At the HSE06 on r2SCAN geometries level, Ta_Sn-doped Zn2SnO4 (P4122) at 12.5% site fraction, 1.5×10²¹ Ta/cm³ (periodic array of neutral dopants, at the undoped r2SCAN lattice, no spin-orbit coupling) (remark: not checked against measurements) shows a n/N_D of 1 and a calculated energy gap of the pure host crystal of 3.226 eV. According to LAK on r2SCAN geometries, ZnO (P63mc) with Br on 1.39% of the O sites (5.9×10²⁰ cm⁻³) (periodic array of neutral dopants, at the undoped r2SCAN lattice, no spin-orbit coupling) (remark: not checked against measurements) has a n/N_D of 1. According to HSE06 on r2SCAN geometries, BP:Te (F-43m, N_Te = 6.7×10²⁰ cm⁻³, 1.56% of P sites) (periodic array of neutral dopants, at the undoped r2SCAN lattice, no spin-orbit coupling) (remark: not checked against measurements) has a n/N_D of 1 and a calculated energy gap of the pure host crystal of 1.963 eV. According to r2SCAN on r2SCAN+rVV10 geometries, Br-doped γ-InSe (space group R3m), 3.12% Br on the Se sublattice, 5.3×10²⁰ cm⁻³ (bulk layered crystal, periodic array of neutral dopants, site beside 3 In (in its layer's upper half, along z), at the undoped r2SCAN+rVV10 lattice, site symmetry 3m, no spin-orbit coupling) (remark: not checked against measurements; another form is close in energy, and other methods may prefer it) has a n/N_D of 1.